Simulation summary

Within HSE06 on r2SCAN geometries, an O atom (bonded to 3 In and 1 Ga; 3.40 Å from the defect) at an O vacancy holding one H (charge -1; as H on metal; the missing O was bonded to 3 In and 1 Ga; nearest metals In at 1.6 Å, In at 1.8 Å, In at 2.2 Å, Zn at 3.5 Å and Ga at 3.6 Å) in InGaZnO4 with an amorphous structure (remark: such values missed their lab check; a learned potential made the glass; metals trap two of the electrons, and in HSE06 such forms are almost never as stable as charge +1) is found to have a ¹⁷O quadrupolar coupling constant C_Q of 1.69 MHz.